Q: What does PBEsol on HSE06 geometries give for C on O's site next to Sc on Hf's site in HfO2 in Pca21 (charge 0, spin 1/2, on the O site with 3 Hf at a mean 2.10 Å, about C1 symmetry, nucleus: Hf with 6 O at 2.09 to 2.36 Å and 1 C at 2.21 Å, 2.21 Å from the atom with the most spin) (remark: this charge is never the stable one; the electron may be partly the host's own; the isotropic part lacks core polarization)?
A: The isotropic hyperfine coupling constant of ¹⁷⁷Hf is 66.3 MHz and the ¹⁷⁷Hf anisotropic hyperfine parameter b (A∥ = a + 2b) is 9.42 MHz.

Q: What does PBEsol on HSE06 geometries give for the N_O–Al_Hf center in HfZrO4 in #7 (polar orthorhombic phase, Hf and Zr in alternate (001) planes, charge +1, spin 1/2, on the O site with 2 Hf and 1 Zr at a mean 2.11 Å, about C1 symmetry, nucleus: Hf with 7 O at 2.08 to 2.29 Å, 3.13 Å from the atom with the most spin) (remark: the isotropic part lacks core polarization)?
A: The isotropic hyperfine coupling constant of ¹⁷⁷Hf is 27.2 MHz and the ¹⁷⁷Hf anisotropic hyperfine parameter b (A∥ = a + 2b) is 2.69 MHz.

Task: estimate the PBEsol on HSE06 geometries result for Cu_Hf in zircon-type HfSiO4 (charge -2, spin 1/2, about C2v symmetry, nucleus: Hf with 8 O at 2.01 to 2.30 Å, 3.57 Å from the atom with the most spin, mean of 2 alike) (remark: hardly checked against measurements for such a metal; the isotropic part lacks core polarization).
Answer: isotropic hyperfine coupling constant of ¹⁷⁷Hf -1.68 MHz and ¹⁷⁷Hf anisotropic hyperfine parameter b (A∥ = a + 2b) 0.12 MHz